Computed values

r2SCAN run on CdBeGeS3O (P1, no. 1), -2% biaxial strain in the (010) plane finished: lowest optical phonon frequency at Γ (imaginary shown as negative) = 79.57 1/cm, mean high-frequency relative permittivity = 5.268, long-wavelength index of refraction (isotropic average) = 2.295
PBEsol run on TlLi2SbO4 (I-42m, no. 121) finished: lowest optical phonon frequency at Γ (imaginary shown as negative) = 78.82 1/cm, mean high-frequency relative permittivity = 4.966, long-wavelength index of refraction (isotropic average) = 2.229, linear birefringence (e-ray index minus o-ray index) = -0.058
HSE06 run on BiInRb2I6 (R3, no. 146), at 4 GPa finished: lowest optical phonon frequency at Γ (imaginary shown as negative) = 17.29 1/cm
r2SCAN run on HfTiZnIn (P4mm), +1.2% biaxial strain in the (001) plane finished: lowest optical phonon frequency at Γ (imaginary shown as negative) = 95.92 1/cm
PET-OMat-S (machine-learned potential) run on NbSi3CGe3 (R3m, no. 160) finished: lowest optical phonon frequency at Γ (imaginary shown as negative) = 51.45 1/cm
MACE-MPA-0 (machine-learned potential) run on Ir5Ta3 (Amm2, no. 38) finished: lowest optical phonon frequency at Γ (imaginary shown as negative) = 66.80 1/cm
r2SCAN run on CdBe4S2Se3 (Imm2), -1.5% uniaxial strain along [010] finished: lowest optical phonon frequency at Γ (imaginary shown as negative) = 49.17 1/cm, mean high-frequency relative permittivity = 5.643, long-wavelength index of refraction (isotropic average) = 2.376
PET-OMAD-S (machine-learned potential) run on SrHN (I4mm, no. 107) finished: lowest optical phonon frequency at Γ (imaginary shown as negative) = 210.7 1/cm